PBE gives a sheet of Cu4 O1 S3 (remark: doubtful: it includes the strain energy of another functional's geometry) an alloy formation energy referenced to the corresponding CuO and CuS sheets of 45.26 meV/atom.